r2SCAN meta-GGA run on TlTaF6 (R-3, no. 148) finished: static dielectric constant = 13
DFT (PBEsol) run on LiNdTi2O6 (Pmc21, no. 26) finished: static dielectric constant = 37; vs observed: Li0.5Nd0.5TiO3 (alloy, perovskite): static permittivity = 75.4 (ceramic, at microwave frequency, network analyzer)
r2SCAN meta-GGA run on Au3ScBr6 (P312, no. 149) finished: static dielectric constant = 6
r2SCAN meta-GGA run on RuSi2P2 (Cc) finished: static dielectric constant = 21
r2SCAN meta-GGA run on BiAl(BO3)2 (R-3c) finished: static dielectric constant = 14
r2SCAN+rVV10 run on RhTeCl (C2/m, no. 12) finished: static dielectric constant = 13
r2SCAN meta-GGA run on SrCO3 (P63mc, no. 186) finished: static dielectric constant = 8; vs observed: SrCO3 (Pnma): static permittivity = 8.85
r2SCAN meta-GGA run on Lu3In3SiF22 (R-3, no. 148) finished: static dielectric constant = 6
r2SCAN meta-GGA run on Li3SbS3 (R3m, no. 160) finished: static dielectric constant = 10
HSE06 hybrid DFT run on BiF5 (I4/m, no. 87) finished: static dielectric constant = 5
r2SCAN+rVV10 run on KTi3O5N (Cmcm, no. 63) finished: static dielectric constant = 30
r2SCAN+D4 run on NbCO4 (Cmm2, no. 35) finished: static dielectric constant = 18
r2SCAN meta-GGA run on In3Sn4P3S4 (P1) finished: static dielectric constant = 24
r2SCAN meta-GGA run on SrThAs2 (R-3m, no. 166) finished: static dielectric constant = 26
r2SCAN meta-GGA run on Y2Zr3O9 (P-1, no. 2) finished: static dielectric constant = 26
r2SCAN+rVV10 run on Sr2AsI (R-3m, no. 166) finished: static dielectric constant = 10
r2SCAN+rVV10 run on PdTiS2 (P3m1, no. 156) finished: static dielectric constant = 116
r2SCAN meta-GGA run on CsScO2 (R3m) finished: static dielectric constant = 24
r2SCAN meta-GGA run on cubic ZrOS finished: static dielectric constant = 17
r2SCAN+rVV10 run on zircon-type ScVO4 (I41/amd) finished: static dielectric constant = 17
r2SCAN meta-GGA run on BaAg2MgV2O8 (P-3, no. 147) finished: static dielectric constant = 15
r2SCAN meta-GGA run on MgSiO3 (Pbca) finished: static dielectric constant = 7; vs observed: static permittivity = 8.23 (enstatite)
HSE06 hybrid DFT run on BiNbO4 (P2/c, no. 13) finished: static dielectric constant = 76; vs observed: BiNbO4 (phase not stated): static permittivity = 43 (ceramic, at microwave frequency, Nb may be partly substituted by V)
r2SCAN meta-GGA run on CaBr2 (Pnma, no. 62) finished: static dielectric constant = 12